First-principles data

α-phase Ga2O3 (R-3c) where Nb occupies 1.56% of the Ga sites, dopant density 6.5 × 10²⁰ cm⁻³, periodic charge-neutral doping, pristine r2SCAN lattice constants, SOC not included by DFT (r2SCAN) (remark: not checked against measurements; dopant states pin the Fermi level, so the carrier count is an estimate) => band center of the lowest minority-spin Nb d-derived CB state above the valence-band maximum 5.47 eV, bottom of the lowest minority-spin Nb d level in the conduction band, above the valence band edge 5.40 eV, top of the lowest minority-spin Nb d level in the conduction band above the valence band edge 5.60 eV, filling of the lowest minority-spin Nb d level in the conduction band 0.0 %, Nb weight of the lowest minority-spin Nb d level in the conduction band 70 %